non-crystalline HfO₂ with an areal fluorine density of 6.7 atoms nm⁻², MoO2Cl2 adsorbed on a full inhibitor layer of (dimethylamino)trimethylsilane (bound by SiMe3(NMe2) + F* → C2H6N* + SiC3H9F; 2.5 per nm²), less one molecule per cell,, 1.19 nm² supercell; transition-state theory on rev-vdW-DF2//r2SCAN+rVV10 (remark: not checked against measurements; one patch of a glass that a learned potential made; the slab has a lower form; with estimated vibrations); molecular desorption activation energy from the local Arrhenius slope at 400 °C: 0.99 eV; base-10 logarithm of the rate constant for desorption of the intact molecule in s⁻¹ at 250 °C: 8.5; base-10 logarithm of the rate constant for desorption of the intact molecule in s⁻¹ at 400 °C: 10.7; base-10 logarithm of the rate constant for desorption of the intact molecule in s⁻¹ at 550 °C: 12.0